DFT (r2SCAN) run on orthorhombic Ga2AlP3 (Cmc21), Cmc21 configuration, 33% heteroatomic pairs (remark: doubtful: it includes the strain energy of another functional's geometry) finished: total energy with respect to the Cmc21 configuration with 44% unlike-atom pairs = -0.484 meV per atom